rev-vdW-DF2 run on the reaction RhCl(CO)2* + H* → Rh(CO)2* + HCl* on Si-terminated MnP-type RhSi(011) (axes b < a < c) finished: TS Rh···Cl distance (bond cleavage) = 3.30 angstrom, d(Cl–H) at the transition state for the incipient bond = 1.51 angstrom, magnitude of the imaginary vibrational wavenumber at the saddle point, slab kept rigid = 408 cm⁻¹, net Bader charge on the adsorbate in the activated complex = -0.52 e, ZPE correction to E_a,fwd = -0.12 eV
rev-vdW-DF2 run on the reaction Al(N(CH3)2)3* + RhCl(CO)2* → Al(N(CH3)2)3Cl* + Rh(CO)2* on Al/Rh-terminated RhAl(110) finished: TS Rh···Cl distance (bond cleavage) = 2.67 angstrom, d(Al–Cl) at the transition state for the incipient bond = 2.73 angstrom, magnitude of the imaginary vibrational wavenumber at the saddle point, slab kept rigid = 100 cm⁻¹, net Bader charge on the adsorbate in the activated complex = -1.44 e, ZPE correction to E_a,fwd = 0.03 eV